{"formula": "CH3C(O)NC(ads) → CH2C(O)NC(ads) + H(ads) on the Ni(111) surface", "xc": "optB88-vdW//rev-vdW-DF2", "remark": "not checked against measurements", "reaction energy at infinite separation of the adsorbed species [eV]": 0.81}
{"formula": "C5H6(a) → C5H5(a) + H(a) on CoAl(110) (Al/Co-terminated)", "xc": "RPBE//rev-vdW-DF2", "remark": "not checked against measurements", "reaction energy at infinite separation of the adsorbed species [eV]": 0.01}
{"formula": "NH2N(ads) → NH2(ads) + N(ads) on the Ir(111) surface", "xc": "optB88-vdW//rev-vdW-DF2", "remark": "not checked against measurements", "reaction energy at infinite separation of the adsorbed species [eV]": -1.02}
{"formula": "Si2Cl6* → 2 SiCl3* on the Si-terminated TiSi(210) surface (b < c < a)", "xc": "optB88-vdW//rev-vdW-DF2", "remark": "not checked against measurements", "reaction energy at infinite separation of the adsorbed species [eV]": -2.16}
{"formula": "clean ruthenium (0001) surface", "case": "reaction TiCl4 → TiCl3* + Cl* at a full inhibitor layer of (dimethylamino)trimethylsilane (bound by SiMe3(NMe2) → SiC5H14N* + ½ H2; 1.9 per nm²), less one molecule per cell,, 1.57 nm² periodic slab model", "xc": "optB88-vdW//r²SCAN+rVV10", "remark": "not checked against measurements", "reaction energy from the separated reactants to the adsorbed products [eV]": -2.80}
{"formula": "loss of one Cl from SiClOC(CH3)(CHC(CH3)(O))* to form SiOC(CH3)(CHC(CH3)(O))* and Cl* on Si-terminated NiSi2(111)", "xc": "rev-vdW-DF2", "remark": "not checked against measurements", "reaction energy at infinite separation of the adsorbed species [eV]": -0.04}
{"formula": "clean molybdenum (110) surface", "case": "reaction Ru(tmm)(CO)3 → Ru(tmm)(CO)3* (between the inhibitors; Ru(tmm)(CO)3 = tricarbonyl(trimethylenemethane)ruthenium) at a full inhibitor layer of ethanol (bound by EtOH → C2H5O* + ½ H2; 5.9 per nm²), less one molecule per cell,, 1.54 nm² periodic slab model", "xc": "r²SCAN+rVV10", "remark": "not checked against measurements; the inhibitors move aside, over an unknown barrier; the reference layer relaxed to a lower form", "reaction energy from the separated reactants to the adsorbed products [eV]": -3.95}
{"formula": "bond scission in CHNH* to give CH* and NH* on the N-terminated ε-TaN(10-11) slab", "xc": "rev-vdW-DF2", "remark": "not checked against measurements", "reaction energy at infinite separation of the adsorbed species [eV]": -0.80}
{"formula": "SiF3N(CH3)2* → N(CH3)2* + SiF3* on Si-terminated TaSi2(10-12)", "xc": "r²SCAN+rVV10//rev-vdW-DF2", "remark": "not checked against measurements", "reaction energy at infinite separation of the adsorbed species [eV]": -0.70}
{"formula": "(101) surface of α-cristobalite SiO2 with a single-silanol density of 4.9 nm⁻²", "case": "etch step (*O)3Zr(OH) + HCl(g) → (*O)3ZrCl + H2O(g) (HCl replacing OH; Zr in place of the reacting Si atom), lateral cell size: 1.63 nm²", "xc": "RPBE//r²SCAN+rVV10", "remark": "not checked against measurements", "relative energy of the separated products (separated reactants = 0) [eV]": -0.45, "ΔE_rxn from isolated reactants to adsorbed products (before desorption) [eV]": -0.75, "desorption energy of the gas-phase product [eV]": 0.30}
{"formula": "Co native oxide surface model: wurtzite CoO(0001), 5.7 OH/nm², all bridging", "case": "reaction HfCp(OMe)3 → Hf(C5H5)(OMe)2* + OMe* (HfCp(OMe)3 = (cyclopentadienyl)trimethoxohafnium), 1.40 nm² periodic slab model", "xc": "rev-vdW-DF2//r²SCAN+rVV10", "remark": "not checked against measurements; other bonds change too; this method nearly closes the oxide's gap", "reaction energy from the separated reactants to the adsorbed products, with the surface annealed [eV]": -1.79}
{"formula": "CHCHCHO* + O* → CHCHCO* + OH* on Cu(111)", "xc": "optB88-vdW//rev-vdW-DF2", "remark": "not checked against measurements", "reaction energy at infinite separation of the adsorbed species [eV]": -0.02}